Computed values

Q: What does harmonic transition-state theory on optB88-vdW//rev-vdW-DF2 give for the reaction SiBrI3* → SiI3* + Br* on Si-terminated NbSi2(10-12) (remark: the same calculation in rev-vdW-DF2 missed its lab check on barriers; the path may rise further; it probably has a faster way to split; only an estimate, as no saddle converged; further bonds break past the saddle)?
A: The log10 of the forward rate constant in s⁻¹ (200 °C) is 10.4, the log10 of the forward rate constant in s⁻¹ (300 °C) is 10.7, the log10 of the forward rate constant in s⁻¹ (400 °C) is 10.9, the log10 of the backward rate constant in s⁻¹ (300 °C, per site at unit coverages) is -2.0 and the log10 of the reaction probability per collision from the gas (300 °C) is 0.0.